Computed values

one-shot HSE06 on r2SCAN+rVV10 orbitals and geometries run on a free-standing (010) film of 6 cation layers cut from monoclinic (P21/c) Hf0.5Zr0.5O2, Hf and Zr in alternate planes, with 1 × (O replaced by NH) on each face per 27 Å² cell (remark: this method missed its lab check; sensitive to the arrangement of H; the k-mesh can miss a band edge) finished: E_vac − E_VBM(bulk) averaged over both surfaces = 7.76 eV
HSE06 on r2SCAN+rVV10 geometries run on unsupported (100) nanosheet comprising 7 cationic layers of t-ZrO₂ (P42/nmc), pristine surface, indexed using lattice parameters 3.6, 3.6 and 5.2 Å (remark: not checked against measurements; the k-mesh can miss a band edge) finished: VBM depth below the mean vacuum level of the two faces = 6.36 eV, depth of the conduction band minimum below the vacuum level, averaged over both faces = 1.48 eV, computed bandgap (counting any surface states) = 4.9 eV
one-shot HSE06 on r2SCAN+rVV10 orbitals and geometries run on a free-standing (011) film of 12 cation layers cut from non-polar orthorhombic (Pbcn) HfO2, indexed on a 4.9 × 5.7 × 5.2 Å cell, bare (remark: not checked against measurements; the k-mesh can miss a band edge) finished: VBM depth below the mean vacuum level of the two faces = 8.25 eV, depth of the conduction band minimum below the vacuum level, averaged over both faces = 2.29 eV, computed bandgap (counting any surface states) = 6.0 eV
r2SCAN+rVV10 run on free-standing (100)-cut slab of Pbca TiO₂ (brookite) containing 6 layers of metal atoms, 9.2 × 5.4 × 5.1 Å cell setting, +2% equibiaxial strain, adsorbate-free (remark: not checked against measurements; the k-mesh can miss a band edge) finished: VBM depth below the mean vacuum level of the two faces = 8.13 eV, depth of the conduction band minimum below the vacuum level, averaged over both faces = 5.45 eV, computed bandgap (counting any surface states) = 2.7 eV
HSE06 on r2SCAN+rVV10 geometries run on freestanding (100)-oriented rutile GeO₂ (P42/mnm) film 4 cation layers thick, uncovered surfaces (remark: this method missed its lab check; the k-mesh can miss a band edge) finished: E_vac − E_VBM(bulk) averaged over both surfaces = 9.52 eV
r2SCAN+rVV10 run on a free-standing (0001) film of 10 cation layers cut from α (corundum, R-3c) Ga2O3, indexed on a 5.0 × 5.0 × 13.4 Å cell, bare (remark: not checked against measurements; the k-mesh can miss a band edge) finished: VBM depth below the mean vacuum level of the two faces = 7.12 eV, depth of the conduction band minimum below the vacuum level, averaged over both faces = 3.63 eV, computed bandgap (counting any surface states) = 3.5 eV
r2SCAN+rVV10 run on slab model of the orthorhombic Pca21 HfO₂ (100) surface (free-standing, 6 cation layers), polar axis along c, 1×2 supercell, clean surfaces, 2 Gd substituting for Hf in the second cation layer, 1 O vacancy, both per 51 Å² supercell (remark: not checked against measurements; the k-mesh can miss a band edge; 4f levels left out) finished: ionisation energy at the face closer to the dopants = 7.12 eV, ionization potential on the side away from the dopants = 7.67 eV, dopant-side electron affinity = 3.20 eV, electron affinity Eea of the film face away from the dopants = 3.75 eV, computed bandgap (counting any surface states) = 3.9 eV